DFT results

Crystal & Space group & Case & Method & Remark & Result \\
\hline
Ta₂ZnC & R-3m & - & r²SCAN & - & resistivity at 300 K 31.0 μΩ cm \\
K₂Li₂ZrTe₄ & C222 & - & r2SCAN+D3(BJ)-ATM & - & static dielectric constant 9.5 \\
Ag₂ZnSiS₄ & Pc & -1% uniaxial strain along [001] & PBEsol & - & lowest optical phonon at the zone centre (negative if imaginary) 36.80 cm⁻¹ \\
Sn₃Pb₃S₂Se₄ & C2 & +1% biaxial strain in the (010) plane & r²SCAN & without LO-TO splitting & highest zone-center phonon 186 cm-1 \\
PNSe & P3₂ & - & r2SCAN+D4 & - & static dielectric constant 10.9 \\
SrCaNBr & R3m & - & r²SCAN & - & computed smallest direct gap 2.500 eV \\
Ga₂TaBiO₈ & Cmmm & - & HSE06 & - & computed smallest direct gap 1.762 eV \\
Ba₂ZnO₃ & Immm & - & HSE06 & - & density 6.131 g/cm³; mean distance to the nearest neighbour 2.241 Å; lattice constant a 3.721 Å; lattice constant b 4.267 Å; mean distance from the Ba site to its 7 nearest neighbours 2.773 Å \\
ScZnInO₄ & Imma & - & DD-PBE0 & - & computed smallest direct gap 4.801 eV \\
Ba₂As & Fm-3m & - & AM05 & - & density of states within about 0.2 eV of the Fermi level 0.775 states/eV per atom; mean Fermi velocity 3.572 10⁵ m/s \\
BaLaZn₂Ga₂ & P-3m1 & - & HSE03 & - & density of states within about 0.2 eV of the Fermi level 0.351 states/eV per atom \\
PbHg3S4 & I-42m & - & MACE-MPA-0 (machine-learned potential) & - & bulk modulus 39 GPa \\
LiCu₃ & Pm-3m & +1.2% shear strain between [110] and [001] & HSE06 & - & computed band gap 0.00 eV \\
ordered Ge₀.₁₂₅Si₀.₈₇₅C & R3m & - & HSE06 & - & computed band gap 2.51 eV \\
ordered Ga₀.₄Al₀.₆P₀.₆As₀.₄ & R3m & -0.5% biaxial strain in the (0001) plane & MACE-MPA-0 (machine-learned potential) & - & volume 21.7 Å³/atom \\
Ta3Nb2W & Cmmm & - & optB88-vdW & doubtful: it includes the strain energy of another functional's geometry & formation energy -0.03 eV/atom \\